DFT results

r2SCAN+rVV10//rev-vdW-DF2 gives the reaction CH3C(N)NC(CH2)CH2O* + O* → CH3C(N)NC(CH2)CHO* + OH* on Cu(111) (remark: not checked against measurements) a reaction energy (each species adsorbed separately) of -0.20 eV. HSE06-D3(BJ)//r2SCAN+rVV10 predicts that the reaction [C4H9S]* + Ru(EtCp)2 → EtCp* + [C4H9S]Ru(EtCp) (Ru(EtCp)2 = bis(ethylcyclopentadienyl)ruthenium) at a full inhibitor layer of butanethiol (bound by BuSH + OH* → C4H9S* + H2O; 3.1 per nm²), less one molecule per cell, on amorphous Ta2O5 surface with an OH density of 4.7 nm⁻² (1.27 nm² surface unit cell) (remark: not checked against measurements; one patch of a glass that a learned potential made; the slab has a lower form) has a reaction energy (from the separated reactants to the separated products) of 1.49 eV. RPBE//rev-vdW-DF2 predicts that the reaction CH2C(C)C(C)CH2* → 2 CH2CC* on Ru(10-15) (remark: not checked against measurements) has a reaction energy (each species adsorbed separately) of -0.68 eV. rev-vdW-DF2 gives the reaction NHNH* → NHN* + H* on Mo/N-terminated β-Mo2N(001) (remark: not checked against measurements) a reaction energy (each species adsorbed separately) of -0.09 eV. optB88-vdW//r2SCAN+rVV10 predicts that the reaction O-H* + HfCp2Me2 → O-Hf(C5H5)Me2* + CpH (HfCp2Me2 = bis(cyclopentadienyl)dimethylhafnium) on methylated amorphous SiO2 with 2.8 Si-CH3/nm² and 1.4 OH/nm² (model of SiOCH) (1.45 nm² surface unit cell) (remark: not checked against measurements; one patch of a glass that a learned potential made; the slab may have a lower form) has a reaction energy (from the separated reactants to the adsorbed products) of -1.22 eV, a reaction energy (from the separated reactants to the separated products) of -0.62 eV and a desorption energy of the gaseous product of 0.60 eV. RPBE//rev-vdW-DF2 predicts that the reaction Ti(C6H6)2* → Ti(cyclo[CCHCHCHCHCH])(C6H6)* + H* on Si-terminated C54-TiSi2(111) precovered with 15.4 Si per nm² (1.82 nm² surface supercell) (remark: this method puts whole depositions too far uphill; the surface itself rearranges; the layer rearranges into a lower form than its reference; the layer is metastable) has a reaction energy (each species adsorbed separately) of -0.77 eV. ωB97M-V//r2SCAN+rVV10 gives the reaction AsH3 → AsH2* + H* (with the H going to the surface's N or O, opening one of the surface's Si-N bonds) on amorphous Si2N2O with surface coverages of 1.7 nm⁻² for NH2, 3.4 nm⁻² for OH and 3.4 nm⁻² for NH (1.18 nm² surface unit cell) (remark: not checked against measurements; its edge-sharing tetrahedra may be unusually reactive; one patch of a glass that a learned potential made; the slab has a lower form) a reaction energy (from the separated reactants to the adsorbed products, with the surface annealed) of -0.13 eV. optB88-vdW//rev-vdW-DF2 predicts that CHCHCHCHCCHC* + O* → CCHCHCHCCHC* + OH* on Ni(111) (remark: not checked against measurements) has a reaction energy (each species adsorbed separately) of 0.09 eV.